Simulation summary

When InTiSe<sub>2</sub> [R-3m, rhombohedral] is calculated with r²SCAN, the states at the Fermi level per eV per atom of its element (In 5s) is 0.12, the states at the Fermi level per eV per atom of its element (In 5p) is 0.49, the states at the Fermi level per eV per atom of its element (Ti 3d) is 1.36 and the states at the Fermi level per eV per atom of its element (Se 4p) is 0.099.

When Hf<sub>2</sub>Ni<sub>3</sub>Cu<sub>4</sub> [C2/m, monoclinic] is calculated with r²SCAN, the states at the Fermi level per eV per atom of its element (Hf 5d) is 0.51, the states at the Fermi level per eV per atom of its element (Ni 3d) is 0.35 and the states at the Fermi level per eV per atom of its element (Cu 3d) is 0.084.

When Y<sub>3</sub>Se<sub>2</sub>S<sub>2</sub> [C2/m, monoclinic] is calculated with r2SCAN+rVV10, the states at the Fermi level per eV per atom of its element (Y 4d) is 0.57, the states at the Fermi level per eV per atom of its element (Se 4p) is 0.053 and the states at the Fermi level per eV per atom of its element (S 3p) is 0.055.

When Zr<sub>2</sub>PdAl<sub>6</sub> [P-3m1, trigonal] is calculated with r²SCAN, the states at the Fermi level per eV per atom of its element (Zr 4d) is 0.53, the states at the Fermi level per eV per atom of its element (Pd 4d) is 0.068 and the states at the Fermi level per eV per atom of its element (Al 3p) is 0.096.

When V7Te12 [C2/m] is calculated with r2SCAN+rVV10, the states at the Fermi level per eV per atom of its element (V 3d) is 0.44, the states at the Fermi level per eV per atom of its element (Te 5s) is 0.005 and the states at the Fermi level per eV per atom of its element (Te 5p) is 0.12.

When SrNiIrB<sub>2</sub> [I-4m2, tetragonal] is calculated with r²SCAN, the states at the Fermi level per eV per atom of its element (Sr 4d) is 0.33, the states at the Fermi level per eV per atom of its element (Ni 3d) is 0.32, the states at the Fermi level per eV per atom of its element (Ir 5d) is 0.37 and the states at the Fermi level per eV per atom of its element (B 2p) is 0.23.

We ran r²SCAN on SrIrZnSn<sub>2</sub> [P4/nmm, tetragonal] and found that its states at the Fermi level per eV per atom of its element (Sr 4d) is 0.35, its states at the Fermi level per eV per atom of its element (Ir 5d) is 0.56, its states at the Fermi level per eV per atom of its element (Zn 3d) is 0.008, its states at the Fermi level per eV per atom of its element (Sn 5s) is 0.038 and its states at the Fermi level per eV per atom of its element (Sn 5p) is 0.41.

When LaAuIn6 [P4/mmm] is calculated with r²SCAN, the states at the Fermi level per eV per atom of its element (La 5d) is 0.39, the states at the Fermi level per eV per atom of its element (La 4f) is 0.20, the states at the Fermi level per eV per atom of its element (Au 5d) is 0.038, the states at the Fermi level per eV per atom of its element (In 5s) is 0.060 and the states at the Fermi level per eV per atom of its element (In 5p) is 0.17.

When Mo<sub>5</sub>Fe [Cmmm, orthorhombic] is calculated with r²SCAN, the states at the Fermi level per eV per atom of its element (Mo 4d) is 0.56 and the states at the Fermi level per eV per atom of its element (Fe 3d) is 0.52.

We ran r²SCAN on Zr2As3Se [P4mm] and found that its states at the Fermi level per eV per atom of its element (Zr 4d) is 0.31, its states at the Fermi level per eV per atom of its element (As 4s) is 0.027, its states at the Fermi level per eV per atom of its element (As 4p) is 0.13 and its states at the Fermi level per eV per atom of its element (Se 4p) is 0.061.

When RbAl<sub>2</sub>Br<sub>8</sub> [C2/m, monoclinic] is calculated with r2SCAN+rVV10, the states at the Fermi level per eV per atom of its element (Al 3p) is 0.007 and the states at the Fermi level per eV per atom of its element (Br 4p) is 0.39.

We ran r²SCAN on BaPdP<sub>2</sub> [Cmcm, orthorhombic] and found that its states at the Fermi level per eV per atom of its element (Ba 5d) is 0.14, its states at the Fermi level per eV per atom of its element (Pd 4d) is 0.28 and its states at the Fermi level per eV per atom of its element (P 3p) is 0.34.

When Ta<sub>3</sub>Au<sub>2</sub> [I4/mmm, tetragonal] is calculated with r²SCAN, the states at the Fermi level per eV per atom of its element (Ta 5d) is 0.75 and the states at the Fermi level per eV per atom of its element (Au 5d) is 0.093.

We ran r²SCAN on Ta2IrSi2 [C2/m] and found that its states at the Fermi level per eV per atom of its element (Ta 5d) is 0.47, its states at the Fermi level per eV per atom of its element (Ir 5d) is 0.28 and its states at the Fermi level per eV per atom of its element (Si 3p) is 0.064.

We ran r²SCAN on ScTiAs<sub>2</sub> [R-3m, rhombohedral] and found that its states at the Fermi level per eV per atom of its element (Sc 3d) is 0.31, its states at the Fermi level per eV per atom of its element (Ti 3d) is 1.32, its states at the Fermi level per eV per atom of its element (As 4s) is 0.005 and its states at the Fermi level per eV per atom of its element (As 4p) is 0.098.

We ran r²SCAN on Sc<sub>6</sub>Ru<sub>7</sub>Ga<sub>16</sub> [Fm-3m, cubic] and found that its states at the Fermi level per eV per atom of its element (Sc 3d) is 0.63, its states at the Fermi level per eV per atom of its element (Ru 4d) is 0.71, its states at the Fermi level per eV per atom of its element (Ga 4s) is 0.054 and its states at the Fermi level per eV per atom of its element (Ga 4p) is 0.22.